First-principles data

Ba2TlNbO6 in I4/m
functional: rVV10
average electron effective mass: 0.32 m0

LuRhF6 in R-3
functional: WC
remark: doubtful
average electron effective mass: 1.72 m0

CdZn2Se2S in Cc
functional: LDA
average electron effective mass: 0.08 m0

K2SnPbF6 in Pm
functional: rev-vdW-DF2
remark: doubtful
average electron effective mass: 0.89 m0

Al6As5Sb in P-4m2
functional: PBEsol
remark: doubtful
average electron effective mass: 0.26 m0

SrPbAlNbO6 in F-43m
functional: PBEsol
remark: doubtful
average electron effective mass: 1.00 m0

Mg4SnGeO8 in F-43m
functional: r2SCAN
average electron effective mass: 0.33 m0

Ba2GeI6 in R-3m
functional: optPBE-vdW
average electron effective mass: 0.48 m0

TiAuGa in F-43m
functional: LDA
average electron effective mass: 0.69 m0

Ba4Tl3InBi2As2 in Cm
functional: PBEsol
remark: doubtful
average electron effective mass: 0.41 m0

NaCl-type SrO, P = 4 GPa
functional: PBEsol
average electron effective mass: 0.49 m0
measured: SrO (Fm-3m) at ambient pressure: electron mass = 0.77 m_e (polaron, Hall mobility)

Cs2PdH6 in Fm-3m
functional: r2SCAN
average electron effective mass: 0.95 m0

K2HgPbO4 in P2/m
functional: r2SCAN
average electron effective mass: 0.35 m0

CsRb2At3 in P-3m1
functional: MS0
average electron effective mass: 0.31 m0

ordered GeS0.5Se1.5 in C2
functional: LDA
average electron effective mass: 0.42 m0

In2Al3As4P in R3m
functional: PBEsol
average electron effective mass: 0.07 m0

ScSb3Ga4O12 in P2
functional: PBEsol
average electron effective mass: 0.61 m0

MgGeN2 in R-3m
functional: mBJ
average electron effective mass: 0.45 m0

ZrSn2O6 in P-31m
functional: HSE06
average electron effective mass: 0.39 m0

CuAgCdSiSe2Te2 in P1
functional: r2SCAN
average electron effective mass: 0.10 m0

FrBrCl in C2/m
functional: AK13
remark: doubtful
average electron effective mass: 3.89 m0

MgAu2F8 in C2/m
functional: r²SCAN+D3(BJ)
remark: doubtful
average electron effective mass: 1.22 m0

KHI2 in C2/c
functional: LDA
average electron effective mass: 0.33 m0

RbYSSe in R3m
functional: LDA
average electron effective mass: 0.48 m0